DFT results

compound; case; theory; remark; quadrupole coupling C_Q of ¹⁷O [MHz]
InGaZnO4 (amorphous); O atom (bonded to 2 In and 1 Zn at 1.94 to 2.17 Å), pristine, quenched model 1; r2SCAN with semicore states; "such values missed their lab check; a learned potential made the glass"; 4.59